DFT results

| compound | system | functional | remark | result |
|---|---|---|---|---|
| indium gallium oxide (amorphous, 2 In per 1 Ga) | O atom (bonded to 4 In; 3.52 Å from the defect) at an O vacancy holding one H (charge +1; as H on metal; the missing O was bonded to 2 In and 1 Ga; nearest metals Ga at 1.9 Å, In at 2.1 Å, In at 2.7 Å, In at 3.3 Å and In at 3.5 Å) | HSE06 on r²SCAN geometries | such values missed their lab check; a learned potential made the glass | ¹⁷O NMR quadrupolar coupling parameter C_Q -2.93 MHz |
| indium zinc oxide (amorphous, 5 In per 1 Zn) | O atom (bonded to 3 In; to 4 In and 1 Zn without the defect; 1.53 Å from the defect) at interstitial H (charge -1; as a hydroxyl; nearest metals Zn at 2.2 Å, In at 2.4 Å, In at 2.5 Å, In at 2.7 Å and In at 3.1 Å) | LAK on r²SCAN geometries | such values missed their lab check; a learned potential made the glass; the structure isn't a minimum in HSE06; it may ionize in a larger cell; metals trap two of the electrons, and in HSE06 such forms are almost never as stable as charge +1; includes a lasting rearrangement of the glass | ¹⁷O NMR quadrupolar coupling parameter C_Q -1.32 MHz |
| indium gallium oxide (amorphous, 1 In per 5 Ga) | O atom (bonded to 3 Ga; 3.09 Å from the defect) at an O vacancy (charge +2; the missing O was bonded to 3 Ga; nearest metals Ga at 2.1 Å, Ga at 2.5 Å, Ga at 2.8 Å, Ga at 3.1 Å and Ga at 3.2 Å) | HSE06 on r²SCAN geometries | such values missed their lab check; a learned potential made the glass | ¹⁷O NMR quadrupolar coupling parameter C_Q 4.16 MHz |
| Ga2O3 with an amorphous structure | O atom (bonded to 3 Ga; 2.76 Å from the defect) (the lower in coupling of 2 such) at an O vacancy holding one H (charge +1; as H on metal; the missing O was bonded to 3 Ga; nearest metals Ga at 1.9 Å, Ga at 2.2 Å, Ga at 2.6 Å, Ga at 2.7 Å and Ga at 2.9 Å) | r2SCAN | such values missed their lab check; a learned potential made the glass | ¹⁷O NMR quadrupolar coupling parameter C_Q 4.60 MHz; quadrupolar asymmetry 0.36 |
| indium gallium oxide (amorphous, 1 In per 2 Ga) | O atom (bonded to 1 In and 3 Ga; 2.49 Å from the defect) at an O vacancy holding two H (charge 0; as two H on metals; the missing O was bonded to 1 In and 2 Ga; nearest metals Ga at 2.0 Å, Ga at 2.2 Å, In at 2.3 Å, Ga at 2.8 Å and Ga at 3.5 Å) | LAK on r²SCAN geometries | such values missed their lab check; a learned potential made the glass | ¹⁷O NMR quadrupolar coupling parameter C_Q 1.36 MHz |
| amorphous In-Zn oxide (In:Zn = 1:1) | O atom (bonded to 2 In and 2 Zn; 3.01 Å from the defect) at an O vacancy with one H 2.3 Å away (charge -1; as H on metal; the missing O was bonded to 1 In and 3 Zn; the metals nearest to the vacant site are In at 1.9 Å, Zn at 2.0 Å, Zn at 2.2 Å, Zn at 2.2 Å and In at 3.0 Å) | LAK on r²SCAN geometries | such values missed their lab check; a learned potential made the glass; it may ionize in a larger cell; metals trap two of the electrons, and in HSE06 such forms are almost never as stable as charge +1 | ¹⁷O NMR quadrupolar coupling parameter C_Q 1.89 MHz |
| amorphous In-Ga-Zn-O (In:Ga:Zn = 5:1:6) | O atom (bonded to 1 In and 3 Zn at 1.90 to 2.32 Å), sample 5, generated by quenching, no defect introduced | LAK on r²SCAN geometries | such values missed their lab check; a learned potential made the glass | ¹⁷O NMR quadrupolar coupling parameter C_Q -1.98 MHz |
| gallium zinc oxide (amorphous, 5 Ga per 1 Zn) | O atom (bonded to 3 Ga at 1.85 to 1.92 Å), sample 6, generated by quenching, no defect introduced | r²SCAN with semicore states | such values missed their lab check; a learned potential made the glass | ¹⁷O NMR quadrupolar coupling parameter C_Q 5.44 MHz |
| indium zinc oxide (amorphous, 2 In per 1 Zn) | O atom (bonded to 3 In at 2.07 to 2.08 Å), sample 5, generated by quenching, no defect introduced | r²SCAN with semicore states | such values missed their lab check; a learned potential made the glass | ¹⁷O NMR quadrupolar coupling parameter C_Q 3.49 MHz |
| indium zinc oxide (amorphous, 1 In per 2 Zn) | O atom (bonded to 2 In and 2 Zn; 3.39 Å from the defect) at an O vacancy (charge 0; the missing O was bonded to 2 In and 1 Zn; nearest metals In at 1.6 Å, Zn at 1.6 Å, In at 2.1 Å, Zn at 2.9 Å and Zn at 3.2 Å) | HSE06 on r²SCAN geometries | such values missed their lab check; a learned potential made the glass | ¹⁷O NMR quadrupolar coupling parameter C_Q -1.07 MHz |
| InGaZnO4 with an amorphous structure | O atom (bonded to 3 Ga; to 1 In and 2 Ga without the defect; 3.70 Å from the defect) at an O vacancy with one H 3.4 Å away (charge -1; as H on metal; the missing O was bonded to 3 In and 1 Ga; the metals nearest to the vacant site are Ga at 1.5 Å, Zn at 1.9 Å, Ga at 2.2 Å, Zn at 3.2 Å and Ga at 3.3 Å) | LAK on r²SCAN geometries | such values missed their lab check; a learned potential made the glass; metals trap two of the electrons, and in HSE06 such forms are almost never as stable as charge +1 | ¹⁷O NMR quadrupolar coupling parameter C_Q 4.30 MHz |
| gallium zinc oxide (amorphous, 1 Ga per 5 Zn) | O atom (bonded to 1 Ga and 3 Zn; 3.02 Å from the defect) at an O vacancy holding one H (charge +1; as H on metal; the missing O was bonded to 1 Ga and 2 Zn; nearest metals Ga at 1.7 Å, Zn at 1.9 Å, Zn at 2.1 Å, Ga at 3.2 Å and Zn at 3.2 Å) | HSE06 on r²SCAN geometries | such values missed their lab check; a learned potential made the glass | ¹⁷O NMR quadrupolar coupling parameter C_Q 3.31 MHz |
| amorphous In-Ga-Zn oxide (In:Ga:Zn = 1:3:2) | O atom (bonded to 2 Ga and 1 Zn at 1.87 to 1.96 Å), defect-free, quenched sample 6 | LAK on r²SCAN geometries | such values missed their lab check; a learned potential made the glass | ¹⁷O NMR quadrupolar coupling parameter C_Q 4.23 MHz |
| gallium zinc oxide (amorphous, 1 Ga per 2 Zn) | O atom (bonded to 1 Ga and 2 Zn; 3.13 Å from the defect) at interstitial H (charge -1; as a hydroxyl; nearest metals Ga at 2.4 Å, Zn at 2.4 Å, Zn at 2.5 Å, Zn at 2.6 Å and Zn at 2.7 Å) | HSE06 on r²SCAN geometries | such values missed their lab check; a learned potential made the glass; metals trap two of the electrons, and in HSE06 such forms are almost never as stable as charge +1 | ¹⁷O NMR quadrupolar coupling parameter C_Q 5.08 MHz |
| amorphous In-Ga-Zn-O (In:Ga:Zn = 1:3:6) | O atom (bonded to 1 In, 1 Ga and 1 Zn at 1.82 to 2.17 Å), sample 8, generated by quenching, no defect introduced | LAK on r²SCAN geometries | such values missed their lab check; a learned potential made the glass | ¹⁷O NMR quadrupolar coupling parameter C_Q 5.13 MHz |
| gallium zinc oxide (amorphous, 2 Ga per 1 Zn) | O atom (bonded to 2 Ga and 1 Zn; 3.95 Å from the defect) at interstitial H (charge -1; as H on metal; nearest metals Ga at 1.5 Å, Zn at 2.2 Å, Ga at 2.7 Å, Ga at 3.2 Å and Zn at 3.7 Å) | LAK on r²SCAN geometries | such values missed their lab check; a learned potential made the glass; usually not the lowest form at this charge | ¹⁷O NMR quadrupolar coupling parameter C_Q -4.63 MHz |